Calculated properties

crystal & space group & system & theory & Pt···N contact distance for the 3rd to 4th closest of the N atoms adjacent to Pt or to its site before relaxation [Å] & longitudinal spring constant between platinum and its 3rd through 4th nearest nitrogen atoms among the neighbors of its relaxed and initial positions [eV/Å²] \\
\hline
wurtzite AlN & P63mc & Pt on Al's site, charge -3, Pt relaxed off the site & DFT-HSE06 & 2.47 & 1.8 \\